Mg$_{2}$CoAg (#123) by LDA -> lowest optical phonon at the zone centre (negative if imaginary) 123.9 cm⁻¹
Pd2In3 (P-3m1), +2% uniaxial strain along [11-20], other dimensions held by HSE06 -> lowest optical phonon at the zone centre (negative if imaginary) 83.03 cm⁻¹